With DFT-r2SCAN, we obtain for iron platinum palladium silicide (Fe₂PtPdSi₂) [P4mm] a length of lattice vector a of 3.543 Å and a c-axis lattice parameter of 6.232 Å.
With DFT-r2SCAN, we obtain for As substituting for S (site 4 of 4) in Y2MnS4 [Cmc21] (1 in 16) (remark: not the ground state) a calculated maximum gap around the Fermi energy of 0.418 eV and a calculated E_LUMO − E_HOMO of 0.418 eV.
Calculations on GaAl₂PAs₂ [Imm2] with HSE06@PBE yield a calculated minimum direct band gap of 2.428 eV.
Calculations on a (010) slab of silver cadmium gallium telluride (AgCdGaTe₃) [Cm] (6.7 Å film) with DFT-HSE06 yield an ionisation energy of 5.60 eV.
With r²SCAN+D3(BJ)-ATM, we obtain for an atomically thin sheet of ordered In₀.₈₇₅Ga₀.₁₂₅Se [Cm] (1 layer) a ΔHf of -0.61 eV atom⁻¹.
With PET-OMAD-S+D3(BJ) (machine-learned potential), we obtain for a sheet of MgI2 [P3m1] (1 layer) a cleavage energy of 0.34 J m⁻².
Calculations on a (110) slab of Nb₄TaCN₄ [I4mm] (8.8 Å film) with DFT-HSE06 yield a calculated electronic band gap of 0.00 eV.
Calculations on a (100) slab of SrLi₂GeS₄ [I4̄2m] (13.0 Å film) with DFT-PBEsol yield a surface energy σ of 0.47 J m⁻².